{"formula": "RbCrV₂O₇", "sg": "P2/c, #13", "xc": "r2SCAN+U", "bulk modulus [GPa]": 70}
{"formula": "HgAu₂SnS₄", "sg": "I4̄2m, #121", "xc": "r2SCAN+rVV10", "net moment [μB per atom]": 0.00}
{"formula": "SnS₂", "sg": "Fd3̄m, #227", "xc": "AMSET without the carriers' screening of phonons (r2SCAN's bands fitted to HSE06's, with spin-orbit coupling)", "mobility of electrons at 600 K by AMSET [cm²/(V s)]": 18, "peak power factor with electrons at 600 K by AMSET [μW/(cm K²)]": 11.4, "Seebeck coefficient with 10¹⁹ electrons per cm³ at 600 K by AMSET [μV/K]": -377, "peak figure of merit with electrons at 600 K for an assumed lattice": 0.44, "mobility of electrons at 600 K by AMSET along the second-best axis [cm²/(V s)]": 18, "rate at which polar phonons scatter electrons in the pure crystal at 600 K [per ps]": 206.9}
{"formula": "CdSn₃Nb₂O₉", "sg": "Cm, #8", "xc": "r2SCAN", "energy of formation [eV per atom]": -2.04}
{"formula": "IrPtB", "sg": "Fdd2, #43", "case": "(100) surface plane", "xc": "r2SCAN", "surface energy [J/m²]": 2.13}
{"formula": "zincblende GeSi", "case": "(100) surface plane", "xc": "r2SCAN", "remark": "may be polar", "surface energy [J/m²]": 1.33}
{"formula": "BiSc4Te3", "sg": "Cmmm", "xc": "r2SCAN+rVV10", "energy of formation [eV per atom]": -1.19}
{"formula": "K₅BiO₅", "sg": "C2, #5", "xc": "r2SCAN", "density [g/cm³]": 3.70, "energy above competing phases [meV/atom]": 41, "cohesive energy [eV/atom]": 3.27}